First-principles data

the second transition state in the aqueous cleavage of the Si-N bond of SiF3-NHSiH3 (a cluster model of silicon nitride) by water (helped by H2SO4), 3 further explicit waters, etchant at 1 mol/L, its parts already together, associative path; at this point: H transfer
functional: ωB97M-V/SMD//B3LYP-D4
Si-N Wiberg bond order (bond to the leaving group): 0.64
intrinsic atomic orbital charge on the central Si: 2.01 e
intrinsic atomic orbital charge on the leaving N: -1.08 e

the second intermediate in the aqueous cleavage of the Si-N bond of SiF3-NHSiH3 (a cluster model of silicon nitride) by water (helped by F⁻), 3 further explicit waters, etchant at 1 mol/L, associative path; at this point: adduct
functional: ωB97M-V/SMD//B3LYP-D4
Si-N Wiberg bond order (bond to the leaving group): 0.61
intrinsic atomic orbital charge on the central Si: 1.94 e
intrinsic atomic orbital charge on the leaving N: -1.17 e
Si-O Wiberg bond order (new bond): 0.38

first transition state in the aqueous cleavage of the Si-N bond of SiH3-NHSiH3 (a cluster model of hydrogen-rich nitride or polysilazane) by HF with H3O⁺, 3 further explicit waters, etchant at 1 mol/L, its parts already together, associative path; at this point: Si-F forms and H transfer
functional: ωB97M-V/SMD//B3LYP-D4
Si-N Wiberg bond order (bond to the leaving group): 0.54
intrinsic atomic orbital charge on the central Si: 0.92 e
intrinsic atomic orbital charge on the leaving N: -0.94 e
Si-F Wiberg bond order (forming bond): 0.19

first intermediate in the aqueous cleavage of the Si-N bond of Si(NHSiH3)(OSiH3)(OH)-NHSiH3 (a cluster model of silicon oxynitride) by acid hydrolysis with H3O⁺, 3 further explicit waters, etchant at 1 mol/L, associative path; at this point: adduct
functional: ωB97M-V/SMD//B3LYP-D4
Si-N Wiberg bond order (bond to the leaving group): 0.43
intrinsic atomic orbital charge on the central Si: 1.80 e
intrinsic atomic orbital charge on the leaving N: -0.93 e